Calculated properties

Q: What does r2SCAN meta-GGA give for a Ga atom (with a share of the trapped electrons; neighbours O at 1.85, 1.90 and 2.00 Å; nearest metal In at 2.61 Å; 2.61 Å from the defect) at interstitial H (charge -1; as a hydroxyl; nearest metals Ga at 2.3 Å, Ga at 2.4 Å, Ga at 2.6 Å, Ga at 2.7 Å and Ga at 2.8 Å) in amorphous phase of In-Ga-Zn-O with 1:4:1 cation stoichiometry (remark: such values missed their lab check; a learned potential made the glass; metals trap two of the electrons, and in HSE06 such forms are almost never as stable as charge +1; includes a lasting rearrangement of the glass)?
A: The quadrupole coupling C_Q of ⁷¹Ga is 19.6 MHz and the field-gradient asymmetry η is 0.66.

Task: estimate the r²SCAN+rVV10 result for the band of the antisymmetric C-H stretch of CH3 bonded to C (7 modes per cell) at the reacting site after the step Hf(NEtMe)4 → Hf(NEtMe)3* + NEtMe* on bare Ge(100), with buckled dimers (p(2×2)) (1.3 nm² cell) (remark: the product may have lower forms).
Answer: harmonic wavenumber (intensity-weighted mean) 3094 cm-1, anharmonic wavenumber (Morse estimate) 2965 cm-1 and harmonic wavenumber with D in place of H 2291 cm-1

Q: What does DFT (PBEsol) give for the band of the O-H stretch of hydrogen-bonded OH bonded to two Hf (the lower in wavenumber of 2 such; one mode per cell) at the reacting site after the step O-H* + Si2Cl6 → O-Si(SiCl3)Cl2* + HCl (SiCl3 = trichlorosilyl) on hydroxyl-terminated monoclinic HfO₂(1̄11) with 2.3 terminal and 2.3 bridged OH per nm² (1.3 nm² supercell) (remark: the product may have lower forms)?
A: The mean length of the stretching bonds is 1.024 Å.

Task: estimate the r²SCAN with half a core hole result for an O atom (neighbours Zn at 1.97 Å (which has 4 O), Zn at 1.99 Å (4 O), In at 2.14 Å (6 O), In at 2.21 Å (5 O)) in amorphous In-Ga-Zn oxide (In:Ga:Zn = 3:1:2) (defect-free, quenched sample 5, 1 eV broadening, energy scale calibrated to ZnO's measured peak) (remark: such values missed their lab check; a learned potential made the glass).
Answer: onset of the O K-edge absorption (where the cross-section reaches 0.25 Mb) 532.10 eV, centroid of the O K-edge absorption (over 528 to 548 eV) 538.51 eV, peak energy of the O K-edge absorption (1st of 2 peaks) 534.0 eV and peak energy of the O K-edge absorption (2nd of 2 peaks) 537.8 eV

Task: estimate the r2SCAN meta-GGA result for B trapped at a vacancy in Au (space group Fm-3m) (B next to 5 Au).
Answer: Bader charge of B 0.54 e and Bader volume of B 6.9 Å³

Q: What does BEEF-vdW on rev-vdW-DF2 geometries give for an ordered monolayer of the phosphonic acid C11H26NO3P (R-PO(OH)2 → RPO3H* + ½ H2, R = 11-aminoundecyl) on bare (110)-oriented tungsten surface (2-molecule cell, 4.04 molecules/nm²) (remark: this kind of calculation missed its lab check; such changes were mostly too negative; its size may be too small, as electrons can leak through the layer)?
A: The change in work function on coating is -3.23 eV.

Task: estimate the harmonic transition-state theory on r²SCAN+rVV10//rev-vdW-DF2 result for Rh(CH₂CHCH₂)(CO)₂* → Rh(CH₂CHCH)(CO)₂* + H* on Rh(211) already carrying 7.5 × 10¹⁴ O adatoms/cm² (1.07 nm² surface supercell) (remark: the same calculation in rev-vdW-DF2 missed its lab check on clean surfaces' barriers; the layer rearranges into a higher form than its reference, and a lower one may exist; the slab's lower magnetic state isn't used; may be too fast, as any rise to the separated fragments isn't counted).
Answer: log10 of the forward rate constant in s⁻¹ (200 °C) 7.4, log10 of the forward rate constant in s⁻¹ (300 °C) 8.4, log10 of the forward rate constant in s⁻¹ (400 °C) 9.0 and log10 of the reaction probability per collision from the gas (300 °C, if the layer doesn't block it) 0.0

Task: estimate the r²SCAN+rVV10//rev-vdW-DF2 result for CHCCHCHCO* → CHCHCCH* + CO* on Pt(111) (remark: the same calculation in rev-vdW-DF2 missed its lab check).
Answer: activation barrier from the adsorbed reactant 0.79 eV

Q: What does r²SCAN on HSE06 geometries give for Cl on O's site next to Mg on Zr's site in monoclinic ZrO2 (space group P21/c) (charge -2, spin 1/2, on the O site with 3 Zr at a mean 2.09 Å, about C1 symmetry, nucleus: Zr with 7 O at 2.05 to 2.29 Å, 3.29 Å from the atom with the most spin)?
A: The net spin on the atom (in its Voronoi cell) is 0.040 electrons.

Task: estimate the LDA on r²SCAN+rVV10 geometries result for the short-circuited Mo(110)/Pca2_1-ZrO₂(001)/Mo(110) heterostructure (8 cation planes thick, bcc Mo strained to fit the film, abrupt single-domain model, polarization counted from cubic fluorite, with 1/2 N added for each outermost cation at its top interface, polarized toward the top interface) (remark: not checked against measurements; includes any change in the interface's reconstruction).
Answer: energy change from the stoichiometric interface (relative to N2 at 0 K, uncorrected) -2.30 eV per N added

Q: What does rev-vdW-DF2 give for the band of the skeletal bend at C bonded to three C and Ru (the lower in wavenumber of 2 such; one mode per cell) at the reacting site after the step O-H* + Ru(EtCp)2 → O-Ru(EtCp)* + EtCpH on OH-terminated α-Al₂O₃(0001) with 15.3 bridging OH nm⁻² (1.4 nm² supercell) (remark: not checked against measurements; the product may have lower forms)?
A: The infrared intensity (per cell, field normal to the surface) is 6.3 km/mol.

Q: What does HSE06 (partly with r²SCAN force constants) + T-matrix give for a vacancy on Ga's site in GaAs (charge state -3) (remark: not checked against measurements; the defect's scattering is probably a little low; a charged defect's resonance can depend on the cell's size; the change in the bonds probably reaches beyond the atoms calculated; from a small supercell, whose images affect the defect strongly; a lower structure may have been missed; this charge state may not be the stable one)?
A: The lowest resonant phonon-scattering frequency (sharp or broad, from the scattering phase shifts) is 3.8 THz.

Q: What does r²SCAN+rVV10 give for the band of the W-F stretch of F bonded to W (mixed with the bend of OH bonded to Ga and W; the higher in wavenumber of 2 such; one mode per cell) at the reacting site after the step O-H* + WF6 → O-WF5* + HF on a-InGaZnO₄ terminated by OH at an areal density of 6.9 nm⁻² (1.2 nm² supercell) (remark: one small patch, and a learned potential made the glass; the product may have lower forms)?
A: The mean length of the stretching bonds is 1.865 Å, the Cartesian force constant between the bond's two atoms (along the bond) is 24.3 eV/Å² and the share of the named motion in the band is 53 %.

Q: What does HSE06 on r²SCAN geometries give for an O atom (bonded to 2 In, 1 Ga and 1 Zn; 3.11 Å from the defect) at an O vacancy holding one H (charge -1; as H on metal; the missing O was bonded to 4 In; nearest metals In at 1.5 Å, In at 2.1 Å, In at 2.2 Å, In at 2.5 Å and Zn at 3.7 Å) in amorphous phase of In-Ga-Zn-O with 5:1:6 cation stoichiometry (remark: such values missed their lab check; a learned potential made the glass; it may ionize in a larger cell; metals trap two of the electrons, and in HSE06 such forms are almost never as stable as charge +1)?
A: The quadrupole coupling C_Q of ¹⁷O is 2.57 MHz.

Task: estimate the rev-vdW-DF2 result for CH₃CH(CH₃)NC(CH₂)NCH(CH₂)CH₂(ads) on the mixed Ni–Si termination of NiSi(010) (unit cell edges b < a < c).
Answer: shortest bond from adsorbate C to surface Ni 2.02 Å, shortest bond from adsorbate N to surface Si 1.77 Å, shortest bond from adsorbate C to surface Si 1.92 Å, longest C-C bond length within the adsorbate 1.54 Å and longest C-N bond length within the adsorbate 1.48 Å

Q: What does HSE06 ΔSCF on r²SCAN geometries give for the O atom (of those within 4 Å) whose 1s level changes most at an O vacancy (charge +2) in amorphous phase of In-Ga-Zn-O with 2:1:1 cation stoichiometry (remark: not checked against measurements; a learned potential made the glass; some sites aren't minima in HSE06; some sites include a lasting rearrangement of the glass)?
A: The scatter (1σ) of the core-level O 1s binding-energy shift (over 34 sites) is 0.41 eV.